Al3CaPd in I4mm, #107 / r2SCAN / average net Bader charge per Ca atom 1.39 e / average net Bader charge per Pd atom -2.80 e / average net Bader charge per Al atom 0.47 e
AlLa6Mg5 in Cmmm, #65 / r2SCAN / average net Bader charge per La atom 0.73 e / average net Bader charge per Mg atom -0.53 e / average net Bader charge per Al atom -1.74 e